r²SCAN+rVV10 predicts that Rb2Hg3Br8 in C2/m has a bulk modulus of 12 GPa.
r²SCAN+rVV10 gives KIn4 in I4/mmm a bulk modulus of 35 GPa.
r²SCAN+U predicts that calcite-type iron borate in R-3c has a bulk modulus of 196 GPa. When FeBO3 (R-3c) is measured, the bulk modulus is 223.5 GPa (trigonal, 298 K, adiabatic, Hill average from measured single-crystal stiffnesses, Brillouin scattering).
DFT-r2SCAN gives Li3Cd3Sn in P63/m a bulk modulus of 40 GPa.
DFT-r2SCAN gives Li3Ni4Si2 in P-3m1 a bulk modulus of 117 GPa.
DFT-r2SCAN predicts that orthorhombic strontium monosilicide (SrSi) in Pnma has a bulk modulus of 48 GPa.
r²SCAN+rVV10 gives zinc-blende ZnPo a bulk modulus of 45 GPa.
r²SCAN+rVV10 gives triclinic Hg8Cd7IrTe8Se8 in P1 a bulk modulus of 48 GPa.